Calculated properties

compound  space group  method  result
Sc₂Ag₂Ga₃  Cmcm  r²SCAN  absorption cross section per particle volume (C_abs/V) for a small sphere immersed in water, 400 to 700 nm 19 μm²/μm³; absorption cross section per particle volume (C_abs/V) for a small sphere immersed in water, 700 to 1350 nm 5.9 μm²/μm³
ScVZn₄  F-43m  r²SCAN  calculated bandgap energy 0.0 eV
Sc₄Rh₅Cu  P4/mmm  r²SCAN  D(E_F) 0.39 per eV per atom
Cs₄NaCe₃Se₈  R-3m  r²SCAN+rVV10  degree of transport spin polarisation 100 %